Computed values

CuNiPt in P4/nmm, #129 was studied in DFT-r2SCAN, where its field gradient Vzz (Ni) equals 0.91 ×10²¹ V/m², its field gradient's asymmetry (Ni) equals 0.00, its quadrupole coupling size (Ni) equals 3.56 MHz, its highest NQR line (Ni) equals 1.78 MHz and its field gradient Vzz (Cu) equals -0.02 ×10²¹ V/m².

The 121Sb Mössbauer effect in O<sub>5</sub>SSb in P-1, #2 was studied in DFT-r2SCAN, where its mean isomer shift against InSb equals -3.19 mm/s.